Calculated properties

| Compound | Space group | System | Theory | Remark | Result |
|---|---|---|---|---|---|
| RhIr | Pmmn, orthorhombic | neutral Ir-on-Rh antisite, 32-atom cell, Ir-rich | DFT-PBEsol | - | E_form -0.03 eV |
| (110)-oriented Al2Ni2PtRu surface | P4mm, tetragonal | 5.9 Å film | DFT-PBEsol | - | E_surf 2.15 J/m^2 |
| (001)-oriented Ti4Zr surface | I4/m, tetragonal | 8.3 Å film | optB88-vdW | - | density of states N(E) averaged over approximately EF ± 0.2 eV 1.923 states/eV per atom |
| Fe4ZrSiGe | Cmmm, orthorhombic | - | MACE-MPA-0 (machine-learned potential) | - | formation energy per atom -0.39 eV per atom |
| (100)-oriented Al2ZnPtY surface | I4mm, tetragonal | 12.2 Å film | TM | - | density of states N(E) averaged over approximately EF ± 0.2 eV 0.687 states/eV per atom |
| (11-20)-oriented SrLi4As2 surface | R-3m, rhombohedral | 4.4 Å film | DFT (r2SCAN) | - | electron affinity χ 2.09 eV |
| Hf2Sb | I4/mmm, tetragonal | Sb-site Si, 1 in 16 | optB88-vdW | doubtful: it includes the strain energy of another functional's geometry | ΔE_sub -0.01 eV |
| In4RbI5 | - | (100)-oriented film, about 11 Å thick ({310} on the underlying cubic axes), with Tl for the outermost In | DFT (r2SCAN) | - | E_vac − E_VBM 4.69 eV |
| Cd3Zn2Te5 | Cm | - | bond-order (force field) | - | bulk elastic modulus 43 GPa |
| (110)-oriented ZnAg2Sc surface | P4mm, tetragonal | 4.7 Å film | N12 | - | density of states N(E) averaged over approximately EF ± 0.2 eV 0.902 states/eV per atom |
| AuK4Br2Cl | P2/m, monoclinic | - | DFT (LDA) | - | VRH shear modulus G 8.79 GPa; Young's modulus E in the Hill approximation 23.16 GPa; Poisson's ratio from the Hill-averaged bulk and shear moduli 0.317; longitudinal sound speed in the polycrystalline material 3.015 km/s; isotropic aggregate VS 1.560 km/s; Debye temperature from elastic wave velocities 164.6 K |
| Ta3V2Mo3 | Immm | (010) surface, 9.0 Å film | hybrid DFT (HSE06) | - | density of states N(E) averaged over approximately EF ± 0.2 eV 0.707 states/eV per atom |
| (100)-oriented AuRh2La2 surface | P4/mbm, tetragonal | 11.1 Å film | HSEsol+SOC | doubtful: it includes the strain energy of another functional's geometry | E_surf 1.25 J/m^2 |
| Ir5Co3Ru4 | C2, monoclinic | - | DFT-PBEsol | - | formation energy per atom 0.02 eV per atom |
| CoSeBr | P-1, triclinic | Se-site P, 1 in 12 | r²SCANh | - | computed maximum gap around the Fermi energy 1.642 eV; computed HOMO-LUMO energy gap ΔEHL 1.642 eV; net spin magnetic moment per cell 1 μ_B; highest spin moment of any atom 0.582 μ_B |
| BaKSb | P31m, trigonal | Sb-site Sn (next to 3 Ba and 6 K), 1 in 18 | r²SCAN+D3(BJ) | - | net spin magnetic moment per cell 1 μ_B; highest spin moment of any atom 0.506 μ_B |